Computed values

| crystal | space group | case | theory | ¹¹B quadrupolar coupling constant CQ [MHz] | Voronoi spin population of the atom [electrons] | s contribution to the site's PAW-sphere spin magnetisation [electrons] | PAW-sphere p spin population of the atom [electrons] |
|---|---|---|---|---|---|---|---|
| cubic BN | F-43m, #216 | point defect N_B, charge -1, spin 1/2, about Cs symmetry, nucleus: B with 4 N at 1.54 to 1.56 Å, 4.23 Å from the atom with the most spin, mean of 2 alike | HSE06 | 0.16 | 0.004 | 0.001 | 0.001 |